Within r²SCAN0, monoclinic Ga₂AlTe₃ (C2/m, No. 12) (+1.2% uniaxial strain along [010]) is found to have a calculated band gap of 2.61 eV.
Within rVV10, triclinic Mo₄Se₅STe₂ (P1, No. 1) is found to have a calculated smallest direct gap of 1.078 eV.
Within GGA-PBEsol, rhombohedral HfZrVN₂ (R3m, No. 160) (remark: without LO-TO splitting) is found to have a highest zone-center phonon frequency of 547 cm⁻¹.
tetragonal FeBi₂ (I4/mcm, No. 140) was studied in HISS (remark: doubtful), where its lowest optical phonon at the zone centre (negative if imaginary) equals -101.1 cm⁻¹.